Simulation summary

Calculations on a neutral nitrogen vacancy defect (VN) in Fischer's salt (K3CoN6O12) (44-site supercell) with r²SCAN yield a mean outward shift of the defect site's first shell of neighbours of -0.591 Å and a largest shift of a host atom of 1.144 Å.
Calculations on a neutral oxygen vacancy defect (VO) in trigonal BaMnPtO6 (P312, No. 149) (27-site supercell) with r²SCAN yield a mean outward shift of the defect site's first shell of neighbours of 0.119 Å and a largest shift of a host atom of 0.349 Å.
Calculations on a neutral tellurium antisite on the molybdenum site (TeMo) (next to 5 S and 1 Te) in monoclinic WMoS3Te (Pm, No. 6) (24-site supercell) with r2SCAN+D3(BJ) yield a mean outward shift of the defect site's first shell of neighbours of 0.178 Å and a largest shift of a host atom of 0.227 Å.
With r²SCAN, we obtain for a neutral H vacancy in Sr4N2HBr (R-3m) (32-atom cell) a mean outward shift of the defect site's first shell of neighbours of 0.033 Å and a largest shift of a host atom of 0.034 Å.
Calculations on a neutral Pb-on-Te antisite in Pb2SeTe (Pmmn) (32-atom cell) with r²SCAN yield a mean outward shift of the defect site's first shell of neighbours of 0.002 Å and a largest shift of a host atom of 0.027 Å.
Calculations on a neutral silver antisite on the calcium site (AgCa) in tetragonal CaAg4P2 (P42/mnm, No. 136) (28-site supercell) with r²SCAN yield a mean outward shift of the defect site's first shell of neighbours of -0.007 Å and a largest shift of a host atom of 0.197 Å.
Calculations on a neutral zirconium vacancy defect (VZr) (site 1 of 2) in orthorhombic Zr3TiN4 (Cmmm, No. 65) (32-site supercell) with r²SCAN yield a mean outward shift of the defect site's first shell of neighbours of 0.094 Å and a largest shift of a host atom of 0.131 Å.
With r²SCAN, we obtain for a neutral platinum antisite on the gallium site (PtGa) (8-fold site) in tetragonal La2ScPt4Ga3 (P-4m2, No. 115) (30-site supercell) a mean outward shift of the defect site's first shell of neighbours of 0.035 Å and a largest shift of a host atom of 0.186 Å.